crystal & system & theory & remark & ΔE$_{seg}$ (bulk Mo substitutional reference, negative = exothermic segregation) [eV] \\
\hline
Re impurity at the bcc-Mo Σ11(113)[1$\bar{1}$0] STGB & Mo-site substitution, d = 1.1 Å from the GB plane, GB area per solute 0.99 nm² & r2SCAN & this method missed its lab check & -0.25 \\
Mn at the coincidence boundary between Mo (001) and TiN (001) & solute on an Mo site 1.8 Å from the interface, one per 0.79 nm², 8:9 cell match, 45° rotation, TiN strain -0.7% and -0.7% & r2SCAN & not checked against measurements; an idealized interface, with no sites tried inside the TiN & -1.18 \\